Calculated properties

PBEsol gives lutetium orthotantalate (LuTaO4) [P21] a calculated band gap of 3.6 eV.
r2SCAN+D4 gives Ge2H6BrCl [Pmc21] a volume of 17 Å³/atom.
r2SCAN+rVV10 gives Bi2HgTe4 [P63mc] a density of 7.56 g/cm³, an energy above competing phases of 49 meV/atom, a cohesive energy of 2.45 eV/atom and a states at Fermi level of 0.02 per eV per atom.
r2SCAN+U predicts that BaNi2F6 [Fm-3m] has a calculated least direct gap of 5.12 eV.